Calculated properties

When a neutral vacant aluminum site (VAl) in orthorhombic PtPdAl (Pnma) (24-atom supercell, elemental reference states) is calculated with DFT-PBEsol, the defect formation energy is 3.33 eV.

We ran r2SCAN+D3(BJ)-ATM on a neutral La_K center (site 1 of 2) in rhombohedral RbK2LaI6 (R3) (30-atom cell, from the pure elements) and found that its defect formation energy is 1.88 eV.

We ran DFT-r2SCAN on a neutral vacant indium site (VIn) in rhombohedral Ag$_{12}$In$_{6}$Sn (R$\bar{3}$) (38-atom supercell, elemental reference states) and found that its defect formation energy is 0.15 eV.

When a neutral Cd vacancy (site 2 of 3) in Mg3Cd3Se4Te2 (P1) (24-atom cell, from the pure elements) is calculated with DFT-r2SCAN, the defect formation energy is 3.84 eV.

We ran HSE06+D3(BJ) on a neutral vacant sulfur site (VS) (next to 2 Ti and 1 W) in orthorhombic W$_{2}$TiMoS$_{8}$ (Pmm2) (24-atom supercell, elemental reference states) (remark: doubtful: it includes the strain energy of another functional's geometry) and found that its defect formation energy is 2.62 eV.

When a neutral vacant platinum site (VPt) (5-fold site) in tetragonal Ca$_{2}$RuPt$_{3}$Si$_{4}$ (P$\bar{4}$m2) (30-atom supercell, elemental reference states) is calculated with DFT-HSE06 (remark: doubtful: it includes the strain energy of another functional's geometry), the defect formation energy is 3.13 eV.

We ran r2SCAN+D4 on neutral antisite gallium on the lithium sublattice (GaLi) (site 1 of 2) in orthorhombic Cs$_{2}$Li$_{3}$GaO$_{4}$ (Ibam) (40-atom supercell, elemental reference states) and found that its defect formation energy is 4.14 eV.

When neutral antisite zirconium on the titanium sublattice (ZrTi) in tetragonal ZrTi$_{2}$PdO (I4/mcm) (30-atom supercell, elemental reference states) is calculated with DFT-HSE06 (remark: doubtful: it includes the strain energy of another functional's geometry), the defect formation energy is 0.31 eV.

We ran DFT-PBEsol on a neutral Ir vacancy in Sc3Ir3Ge2Si (P31m) (27-atom cell, from the pure elements) and found that its defect formation energy is 2.73 eV.

When a neutral vacant copper site (Va$_{\mathrm{Cu}}$) (site 1 of 3) in tetragonal Cu$_{6}$TaVTe$_{8}$ (P$\bar{4}$m2) (32-atom supercell, elemental reference states) is calculated with PET-MAD-S 1.6 (machine-learned potential), the defect formation energy is 0.62 eV.

We ran DFT-r2SCAN on a neutral vacant rhodium site (VRh) (site 2 of 3) in tetragonal Rh$_{5}$Ni$_{2}$ (I4/mmm) (supercell of 35 atoms, under rhodium-rich conditions) and found that its defect formation energy is 1.75 eV.

When a neutral vacant yttrium site (VY) in tetragonal ordered YTa$_{0.5}$Nb$_{0.5}$Si (P$\bar{4}$m2) (24-atom supercell, elemental reference states) is calculated with SevenNet-l3i5 (machine-learned potential), the defect formation energy is 3.39 eV.

When a neutral vacant silicon site (VSi) in β-potassium silanide (40-atom supercell, elemental reference states) is calculated with r2SCAN+D4 (remark: doubtful: it includes the strain energy of another functional's geometry), the defect formation energy is 1.16 eV.

When neutral antisite yttrium on the ruthenium sublattice (YRu) in tetragonal YRuPdSi$_{2}$ (I$\bar{4}$m2) (25-atom supercell, elemental reference states) is calculated with DFT-PBEsol, the defect formation energy is 1.66 eV.

We ran DFT-r2SCAN on a neutral vacant carbon site (VC) (next to 1 Nb, 4 Ta and 1 Ti) in tetragonal TiTa$_{2}$NbC$_{4}$ (P4/mmm) (32-atom supercell, elemental reference states) and found that its defect formation energy is 1.06 eV.

We ran DFT-PBEsol on a neutral vacant potassium site (VK) (site 1 of 2) in monoclinic K$_{2}$SrThS$_{4}$ (P2/m) (48-atom supercell, elemental reference states) and found that its defect formation energy is 3.51 eV.